Simulation summary

Q: What does G0W0 from r2SCAN give for MgAl2GeN4 (Pmn21, no. 31)?
A: The calculated band gap by G0W0 is 5.52 eV.